Simulation summary

With GGA-PBEsol, we obtain for trigonal Zn<sub>3</sub>Hg<sub>3</sub>S<sub>2</sub>Te<sub>4</sub> in P3m1 a theoretical band gap of 0.00 eV.

Calculations on trigonal GaIn<sub>2</sub>Sb<sub>2</sub>As in P3m1 with r²SCAN yield a theoretical band gap of 0.00 eV.

With HSE, we obtain for tetragonal CuMoNb<sub>2</sub> in P4/mmm a theoretical band gap of 0.00 eV.

With r2SCAN+rVV10, we obtain for Ca2Ge4AsP3 in Pm a theoretical band gap of 0.00 eV.

Calculations on triclinic Al<sub>2</sub>CdSeTe<sub>3</sub> in P1 with GW (G₀W₀@r2SCAN) yield a theoretical band gap of 2.89 eV.

Calculations on trigonal SnHfS<sub>4</sub> in P-3m1 with LDA yield a theoretical band gap of 0.67 eV.

Calculations on hexagonal potassium hydride in P6<sub>3</sub>/mmc with LDA yield a theoretical band gap of 2.76 eV.

With HSE, we obtain for In2SbPS6 in Pmn21 a theoretical band gap of 1.75 eV.